Computed values

Crystal, Symmetry, System, Functional, Remark, Result
HfTi₂Se (110), Cmcm, 9.9 Å film, rev-vdW-DF2, -, density of states within about 0.2 eV of the Fermi energy 0.824 states/eV per atom
Rh3Pt, I4/mmm, "(100) surface, 5.7 Å film", vdW-DF-C09, -, density of states within about 0.2 eV of the Fermi energy 1.711 states/eV per atom
Pd3AuSn, C2/c, "(001) surface, 9.2 Å film", OFR2, -, density of states within about 0.2 eV of the Fermi energy 0.483 states/eV per atom
Ti3Pt2PdZn2Al, Amm2, "(010) surface, 12.8 Å film", HSE06, -, density of states within about 0.2 eV of the Fermi energy 0.565 states/eV per atom
TiPdIn, -, "(101̄0)-oriented film, about 8 Å thick, with Zn for the outermost In", TM, -, density of states within about 0.2 eV of the Fermi energy 1.310 states/eV per atom
Ba3LaAg4, P4/mmm, "(110) surface, 5.6 Å film", r²SCAN, -, density of states within about 0.2 eV of the Fermi energy 0.840 states/eV per atom
Cr₂TeO₆, -, "(001)-oriented film, about 9 Å thick, with Se for the outermost O", rMGGAC, doubtful, density of states within about 0.2 eV of the Fermi energy 0.298 states/eV per atom; near-E_F spin polarization 9.32 %; highest spin magnetic moment among all atomic sites 2.876 μ_B
Zr6N2O, Pnnm, "(001) surface, 9.7 Å film", LDA, -, density of states within about 0.2 eV of the Fermi energy 0.728 states/eV per atom
Mn₂Fe₃Pt₂Ni₃, P4mm, -, PBEsol, not the ground state, density of states within about 0.2 eV of the Fermi energy 1.025 states/eV per atom; near-E_F spin polarization -2.79 %; G_VRH 107.6 GPa; Young's modulus (Voigt–Reuss–Hill average) 268.5 GPa; elastic tensor component C11 348.2 GPa; elastic tensor component C12 16.14 GPa
Zr₃In₂Al, P4/mmm, -, r2SCAN+SOC, -, density of states within about 0.2 eV of the Fermi energy 0.626 states/eV per atom
MgPd₂Ag₆ (100), C2/m, 11.5 Å film, PBEsol, doubtful, density of states within about 0.2 eV of the Fermi energy 0.336 states/eV per atom
LaIn3Bi2, C2/c, "(001) surface, 9.2 Å film", optPBE-vdW, -, density of states within about 0.2 eV of the Fermi energy 0.403 states/eV per atom